DFT results

## TiAu2 (space group I4/mmm, No. 139)
MACE-MPA-0 (machine-learned potential) results
maximum zone-centre vibrational frequency of the computational cell: 232.1 cm⁻¹

## La3ZnIn2 (space group P4/mmm)
PBEsol results
density of electronic states g(E) within roughly 0.4 eV on either side of the Fermi level: 0.844 states/eV per atom

## Cu2HgPbS4 (space group I-42m, No. 121)
PET-OMAD-S (machine-learned potential) results
Voigt–Reuss–Hill shear modulus: 19.75 GPa
Hill Young's modulus EH: 53.80 GPa
elastic stiffness coefficient c11: 79.79 GPa
elastic stiffness coefficient c12: 56.27 GPa
elastic stiffness coefficient c13: 57.98 GPa
elastic stiffness coefficient c33: 80.05 GPa

## Sr3VAsO8 (space group R3m)
HSE06+BSE results
binding energy Eb of the lowest-energy direct exciton: 2.153 eV
E_opt (first bright exciton): 3.967 eV
real part of the complex refractive index at 589 nm with excitonic effects: 1.929

## Cs2PdCuCl6 (space group I4/mmm, No. 139)
LDA results
density of electronic states g(E) within roughly 0.4 eV on either side of the Fermi level: 0.360 states/eV per atom

## BAlPSb (space group R3m, No. 160)
M06-SX results
theoretical Eg^dir: 2.262 eV

## BeZnSe2 (space group P3m1), -1.5% uniaxial strain along [0001]
HSE06 results
theoretical bandgap energy: 3.51 eV

## LaIr2B2N (space group I4/mmm), -0.8% uniaxial strain along [001]
optB88-vdW results
volume: 13.1 A^3/atom

## BaPt3Cu2 (space group P6/mmm)
LAK results
E_form: -0.61 eV atom⁻¹

## LiNbO3-type ZnSnO3, +1.5% strain applied along the [1-100] axis
PBEsol results
energy relative to the unstrained structure: 1.713 meV/atom
uniaxial stress σ (positive in tension): 3.241 GPa

## CoPt2Cu (space group C2/m, No. 12)
HSE12 results
volume: 14.0 A^3/atom

## Ga5N3As2 (space group R3m)
AM05 results
remark: doubtful: it includes the strain energy of another functional's geometry
E_form: -0.21 eV atom⁻¹

## TiV2C2 (space group R-3m, No. 166)
SevenNet-l3i5 (machine-learned potential) results
E_form: -0.62 eV atom⁻¹

## Pd2InHf (space group P4/mmm, No. 123)
LDA results
volume: 17.2 A^3/atom

## LiCu3 (space group Pm-3m, No. 221), +3.6% [110]/[001] shear strain
r2SCAN results
⟨dNN⟩: 2.503 angstrom
shortest center-to-vertex distance in the Cu coordination polyhedron: 2.503 angstrom
longest Cu–neighbour distance in the first coordination sphere: 2.568 angstrom

## ordered AgI0.5Cl0.5 (space group P4/mmm, No. 123)
LDA results
volume: 22.9 A^3/atom

## TaMo2Si2C5 (space group P3m1, No. 156)
r2SCAN+SOC results
E_form: 0.08 eV atom⁻¹

## Au7Cu (space group Fmmm)
r2SCAN results
E_form: 0.00 eV atom⁻¹

## ordered Sr0.25Ca0.75O (space group Pm-3m, No. 221), ε_biax = +3% in the (001) plane
PBEsol+D3(BJ) results
lowest zone-centre optic mode frequency (negative when imaginary): 122.1 cm⁻¹
mean high-frequency relative permittivity: 3.860
directionally averaged long-wavelength refractive index: 1.965
optical anisotropy Δn (ne − no): 0.010

## LuScSi2O7 (space group C2, No. 5)
HSE06 results
theoretical Eg^dir: 6.708 eV

## YAl2 (space group P6/mmm, No. 191), ε_biax = -1% in the (0001) plane
r2SCAN results
volume: 20.9 A^3/atom

## ordered Ag2Te0.5Se0.5 (space group P4mm, No. 99)
PBEsol results
remark: without LO-TO splitting
highest optical phonon frequency at Γ: 225 cm⁻¹

## Ag3Si (space group P6_3/mmc, No. 194)
HSE12s results
volume: 17.0 A^3/atom

## ScZrRuPt (space group F-43m, No. 216), ε_biax = +1% in the (001) plane
HSE06 results
remark: doubtful
energy relative to the unstrained structure: -2.736 meV/atom